When AlTi3Nb2N3 in P4/mmm (spin-orbit: if heavy) is calculated with isotropic Eliashberg theory in r²SCAN, the superconducting T_c within the isotropic approximation to Eliashberg theory is 4.1 K.
When Ta9W in R-3m (spin-orbit: if heavy) is calculated with Eliashberg theory (on r²SCAN's linear response, with PBEsol's spin-orbit correction), the superconducting T_c within the isotropic approximation to Eliashberg theory is 6.2 K, the superconducting transition temperature from anisotropic Eliashberg theory in r2SCAN, including any correction for spin-orbit coupling is 6.5 K, the electron-phonon interaction constant λ is 0.85, the logarithmic average phonon frequency ω_log in r2SCAN, including any spin-orbit correction is 12.9 meV, the γ (r2SCAN, with SOC correction if any) is 50.52 mJ/(mol K²) and the London magnetic penetration depth of the defect-free crystal (r2SCAN plus any SOC correction) is 42 nm.
When Mg6B2N in P-3m1 (spin-orbit: if heavy) is calculated with isotropic Eliashberg theory in r²SCAN, the superconducting T_c within the isotropic approximation to Eliashberg theory is 0.0 K.
We ran isotropic Eliashberg theory in r²SCAN on Mn5Si3-type Zr5Si3 in P63/mcm and found that its superconducting T_c within the isotropic approximation to Eliashberg theory is 0.0 K.